* GB diffusion of Cu in the Σ5 (310)[001] symmetric tilt GB of fcc Ir: DFT-r2SCAN (remark: this method missed its lab check) migration barrier of the pair of substitutional Cu and a vacancy on Ir sites (along [001]) 1.52 eV, migration barrier of the pair of substitutional Cu and a vacancy on Ir sites (along [1-30]) 1.52 eV, migration barrier of the Cu interstitial or interstitialcy (along [001]) 1.81 eV, migration barrier of the Cu interstitial or interstitialcy (along [1-30]) 1.75 eV